Simulation summary

With r2SCAN, we obtain for monoclinic calcium magnesium disilicate (CaMgSi₂O₆) (C2/c) a distance to the next valence band of 0.18 eV.